Calculated properties

According to DFT (PBE), hexagonal HgZnTe2 in No. 186 (remark: doubtful) has a Voigt–Reuss–Hill shear modulus of 14.70 GPa, an E_Hill of 39.00 GPa, an elastic constant C11 of 55.57 GPa, an elastic constant C12 of 31.34 GPa, an elastic constant C13 of 23.09 GPa and an elastic constant C33 of 72.10 GPa. According to DFT (PBE), Sr2TiPbO6 in P4/mmm has a Voigt–Reuss–Hill shear modulus of 75.70 GPa, an E_Hill of 190.9 GPa, an elastic constant C11 of 253.1 GPa, an elastic constant C12 of 76.05 GPa, an elastic constant C13 of 72.16 GPa and an elastic constant C33 of 251.3 GPa. According to MACE-MPA-0 (machine-learned potential), TiNbO4 in Pca21 has a Voigt–Reuss–Hill shear modulus of 52.53 GPa, an E_Hill of 142.5 GPa, a νH of 0.356, a vL (polycrystal) of 7.033 km s⁻¹, a transverse sound velocity vt of the polycrystalline aggregate of 3.325 km s⁻¹ and a Debye temperature (elastic) of 487.6 K. According to SevenNet-l3i5+D3(BJ) (machine-learned potential), wurtzite CdSe in P63mc has a Voigt–Reuss–Hill shear modulus of 11.79 GPa, an E_Hill of 32.75 GPa, an elastic constant C11 of 65.20 GPa, an elastic constant C12 of 44.13 GPa, an elastic constant C13 of 37.00 GPa and an elastic constant C33 of 77.22 GPa. In experiments on it, the shear modulus is 15.3 GPa, the Young's modulus is 50 GPa, the C11 is 70.46 GPa (hexagonal, single crystal, 298 K), the C12 is 45.2 GPa (hexagonal, single crystal, constant electric field), the C13 is 39.26 GPa (single crystal, 298 K) and the C33 is 84.5 GPa (wurtzite). According to GFN1-xTB (tight binding), monoclinic In4Ga3AlN8 in No. 6 has a Voigt–Reuss–Hill shear modulus of 37.08 GPa and an E_Hill of 97.37 GPa. At the MACE-MPA-0 (machine-learned potential) level, rhombohedral CdMnO2 in No. 160 (remark: not the ground state) shows a Voigt–Reuss–Hill shear modulus of 17.56 GPa, an E_Hill of 49.51 GPa, an elastic constant C11 of 130.4 GPa, an elastic constant C12 of 74.94 GPa, an elastic constant C13 of 67.55 GPa and an elastic constant C33 of 141.0 GPa. According to MACE-MPA-0 (machine-learned potential), cubic BaCa3 in No. 225 has a Voigt–Reuss–Hill shear modulus of 6.18 GPa, an E_Hill of 16.20 GPa, an elastic constant C11 of 15.94 GPa, an elastic constant C12 of 13.42 GPa, an elastic constant C44 of 15.09 GPa and a νH of 0.311. At the DFT (PBE) level, 2H-CuInO2 in P63/mmc shows a Voigt–Reuss–Hill shear modulus of 36.23 GPa, an E_Hill of 98.75 GPa, an elastic constant C11 of 162.9 GPa, an elastic constant C12 of 68.32 GPa and an elastic constant C13 of 93.12 GPa.